Compound	Case	Theory	Remark	Result
a-InZnO (In:Zn = 1:2)	12 O atoms (those within 4 Å of the defect) at an O vacancy (charge +2; the missing O was bonded to 4 Zn; nearest metals Zn at 2.0 Å, Zn at 2.4 Å, Zn at 2.8 Å, Zn at 2.8 Å and Zn at 3.1 Å)	r2SCAN	not checked against measurements; a learned potential made the glass; includes a lasting rearrangement of the glass; without the cell's charged background, about 0.2 eV higher per unit of positive charge	average initial-state O 1s core-level binding energy shift relative to the same atoms in the defect-free structure 0.33 eV
otherwise unpassivated InAs(110) surface	reaction H* → H(g) (desorption of a radical) at a surface In atom, nothing adsorbed on one neighboring As, simulation cell of 1.57 nm²	rev-vdW-DF2//r2SCAN+rVV10	not checked against measurements	energy cost of desorption 1.44 eV